Relaxed structures from a DFT study of the reaction SiH3Cl* → SiH3* + Cl* on Si-terminated C54-TiSi2(111) precovered with 4.4 CH3CH(CH3)O per nm²

They can include metastable forms and reference structures, such as a clean host or a free molecule. Learned potentials proposed many of the starting structures, and made any amorphous part.

A slab (C18H42O6Si48Ti24), relaxed in rev-vdW-DF2 with the first 30 atoms held:
138
Lattice="11.8869 0 0 -3.2621 11.4608 0 0 0 25" pbc="T T F"
Si 0.07 2.651 6
Si 6.014 2.651 6
Si 2.945 6.471 6
Si 8.889 6.471 6
Si -0.123 10.292 6
Si 5.82 10.292 6
Si 3.042 1.896 6.934
Si 8.986 1.896 6.934
Si -0.026 5.716 6.934
Si 5.917 5.716 6.934
Si 2.849 9.536 6.934
Si 8.792 9.536 6.934
Ti 5.072 0.384 7.256
Ti 11.016 0.384 7.256
Ti 2.004 4.204 7.256
Ti 7.947 4.204 7.256
Ti -1.065 8.024 7.256
Ti 4.879 8.024 7.256
Ti -0.968 3.448 8.19
Ti 4.975 3.448 8.19
Ti 1.907 7.269 8.19
Ti 7.85 7.269 8.19
Ti -1.162 11.089 8.19
Ti 4.782 11.089 8.19
Si 1.062 1.936 8.512
Si 7.005 1.936 8.512
Si 3.937 5.757 8.512
Si 9.88 5.757 8.512
Si 0.868 9.577 8.512
Si 6.812 9.577 8.512
Si 9.918 1.187 9.44
Si -2.118 8.863 9.435
Si 3.832 8.854 9.447
Si 3.992 1.194 9.458
Si 0.924 5.02 9.459
Si 6.845 5.015 9.45
Si 2.928 3.449 9.738
Si 8.866 3.445 9.7
Si -0.151 7.273 9.696
Si 5.803 7.277 9.701
Si 2.729 11.082 9.742
Si 8.658 11.092 9.73
Si -0.056 2.723 10.54
Si 2.826 6.476 10.529
Si 8.754 6.495 10.523
Si 5.864 2.696 10.556
Si -0.185 10.349 10.714
Si 5.743 10.364 10.692
Ti 1.954 1.197 11.085
Ti 7.898 1.215 11.095
Ti -1.096 5.003 11.09
Ti 4.85 4.979 11.131
Ti 1.833 8.771 11.06
Ti 7.76 8.792 11.063
Ti 7.832 4.228 11.861
Ti -1.163 8.062 11.864
Ti 4.806 8.078 11.876
Ti 10.874 0.339 11.995
Ti 4.981 0.361 11.976
Ti 1.911 4.231 11.963
Si 3.943 2.686 12.24
Si 9.843 2.734 12.18
Si 0.79 6.546 12.203
Si 6.727 6.505 12.187
Si -2.191 10.352 12.168
Si 3.812 10.371 12.183
Si 0.287 2.387 12.857
Si 9.065 6.422 12.874
Si 3.115 6.5 12.882
Si 6.277 2.525 13.068
Si 6.24 9.366 13.491
Si -0.19 9.496 13.64
O 0.955 10.776 13.756
O 6.764 10.994 13.785
O 0.98 3.592 13.902
H 5.706 0.403 14.611
H 10.114 1.315 14.748
H 8.813 3.821 14.743
O 6.446 2.505 14.759
H 6.218 6.742 14.79
H 3.396 4.132 14.992
H -0.494 6.609 15.046
O 6.582 8.775 15.021
H 2.939 9.482 14.98
C 1.652 11.207 15.002
C 10.056 0.262 15.07
H 6.435 4.541 15.15
H 0.321 0.03 15.214
H 7.907 0.394 15.252
H 3.687 1.481 15.292
H 1.783 2.252 15.273
C 1.411 3.293 15.27
O -0.436 9.316 15.268
H 4.079 7.791 15.461
H -2.248 8.342 15.452
C 6.822 3.607 15.605
H 2.179 5.283 15.618
C 6.224 7.505 15.595
C 8.338 3.705 15.73
C 2.527 4.239 15.661
C 2.335 10.05 15.704
C 8.77 0.063 15.847
H -0.615 2.764 15.842
C 8.048 11.343 15.837
C 3.994 0.59 15.858
C -1.282 8.407 15.986
C -0.639 7.029 16.052
H 8.256 6.984 16.138
H 7.999 10.29 16.14
H 5.384 10.477 16.146
H 3.11 0.024 16.179
H 8.738 2.798 16.205
C 0.202 3.413 16.182
H -0.165 4.447 16.19
C 4.838 7.558 16.22
H 1.628 9.374 16.195
H 8.621 4.572 16.347
H 3.017 10.461 16.463
H -1.279 6.342 16.628
H 0.34 7.092 16.555
C 7.287 7.155 16.622
H 11.401 0.51 16.737
H 4.545 0.93 16.747
H 2.846 4.022 16.693
H 4.59 6.578 16.658
H 8.806 0.679 16.76
H 5.072 3.342 16.864
C 6.164 3.387 16.961
H 4.796 8.316 17.019
H 0.471 3.124 17.21
H 7.006 6.245 17.17
H 7.388 7.976 17.349
H -1.921 9.998 17.327
H 6.515 2.437 17.395
C -1.483 8.993 17.378
H 6.422 4.196 17.66
H -0.514 9.062 17.896
H -2.148 8.351 17.974
